Computed values

tetragonal Ge$_{2}$MgY$_{2}$ in P4/mbm was studied in r2SCAN meta-GGA, where its density equals 5.15 g/cm³, its energy above competing phases equals -26 meV/atom, its cohesive energy equals 4.42 eV/atom and its states at Fermi level equals 0.25 per eV per atom.
cubic Au$_{3}$Bi$_{4}$La$_{3}$ in I$\bar{4}$3d was studied in r2SCAN meta-GGA, where its density equals 10.90 g/cm³, its energy above competing phases equals -71 meV/atom and its cohesive energy equals 4.05 eV/atom.
monoclinic La$_{24}$MgO$_{48}$Ti$_{7}$ in Cm was studied in HSE06 hybrid DFT, where its density equals 5.77 g/cm³ and its energy above competing phases equals 61 meV/atom.
tetragonal AgBO$_{4}$Zn$_{2}$ in I$\bar{4}$2m was studied in r2SCAN+rVV10, where its density equals 6.33 g/cm³, its energy above competing phases equals 36 meV/atom and its cohesive energy equals 4.70 eV/atom.
orthorhombic O$_{4}$Ti$_{2}$V in Fdd2 was studied in r2SCAN+U, where its density equals 4.71 g/cm³ and its energy above competing phases equals 49 meV/atom.
monoclinic C$_{2}$CaO$_{6}$Sr in P2$_{1}$/m was studied in r2SCAN meta-GGA, where its density equals 3.42 g/cm³, its energy above competing phases equals 4 meV/atom and its cohesive energy equals 6.06 eV/atom.
rhombohedral CS$_{3}$Y$_{4}$ in R$\bar{3}$m was studied in r2SCAN+rVV10, where its density equals 4.84 g/cm³, its cohesive energy equals 6.23 eV/atom and its states at Fermi level equals 0.285 per eV per atom.
Sr8Al11MoO24Se2 in P1 was studied in r2SCAN meta-GGA, where its density equals 3.33 g/cm³, its energy above competing phases equals 68 meV/atom and its cohesive energy equals 5.99 eV/atom.